Simulation summary

Formula & Symmetry & Method & Energy of mixing from CrPt3 and CrPd3 in the Pm-3m structure [meV/atom] \\
\hline
CrPdPt$_2$ & P4/mmm & MACE-MPA-0 (machine-learned potential) & -15.42 \\